DFT results

crystal & space group & functional & result \\
\hline
Zn$_2$SiS$_4$ & I$\bar{4}$2m & r²SCAN & largest principal value of the r2SCAN BTE lattice thermal conductivity tensor at 300 K 16.41 W/m-K; r2SCAN isotope effect P = (κ$_{pure}$ − κ$_{nat}$)/κ$_{nat}$ on the lattice thermal conductivity at 300 K 4.1 % \\
MgCd$_7$O$_8$ & P3m1 & r²SCAN & largest principal value of the r2SCAN BTE lattice thermal conductivity tensor at 300 K 7.75 W/m-K; bulk-normalised phonon thermal conductivity κ$_{ph}$/κ$_{ph}$,bulk at grain size d = 50 nm and T = 300 K (r2SCAN) 56.9 % \\
triclinic CaSi$_2$O$_5$ & - & r²SCAN & largest principal value of the r2SCAN BTE lattice thermal conductivity tensor at 300 K 8.80 W/m-K; r2SCAN isotope effect P = (κ$_{pure}$ − κ$_{nat}$)/κ$_{nat}$ on the lattice thermal conductivity at 300 K 0.58 % \\
SrCu2GeSe4 & Ama2 & r²SCAN+rVV10 & largest principal value of the r2SCAN BTE lattice thermal conductivity tensor at 300 K 1.72 W/m-K \\